DFT results

- 4H-SiC, Ge_Si defect, 4H polytype, hexagonal (h) Si site, neutral, 1e20 defects/cm³, averaged over directions: r²SCAN + T-matrix and Boltzmann transport (remark: this method missed its lab check) κph at room temperature for a 20 nm phonon-boundary scattering length 26.2 W m-1 K-1, κph at room temperature for a 100 nm phonon-boundary scattering length 57.7 W m-1 K-1, κph at room temperature for a 1000 nm phonon-boundary scattering length 109 W m-1 K-1
- α-Al2O3 in R-3c, interstitial H, charge +1, no free-carrier scattering, 1e20 defects/cm³, averaged over directions: HSE06 (partly with r²SCAN force constants) + T-matrix and Boltzmann transport (remark: the same calculation in r2SCAN missed its lab check on dopants that give free carriers; the defect's scattering is probably a little low) LTC at room temperature with the defect modelled as massless and altering only the interatomic force constants 34.6 W m-1 K-1